Calculated properties

Crystal & Space group & Case & Theory & Result \\
\hline
Pd$_{6}$Ag$_{2}$S & Fm$\bar{3}$m & - & Boltzmann equation in r2SCAN & relative coherence contribution to the lattice thermal conductivity at 300 K (r2SCAN) 17.72 %; r2SCAN average phonon linewidth-to-frequency ratio at 300 K 4.4 % \\
FeNb$_{3}$Se$_{6}$ & P6$_{3}$22 & (0001) facet & r2SCAN & workfunction 4.3 eV \\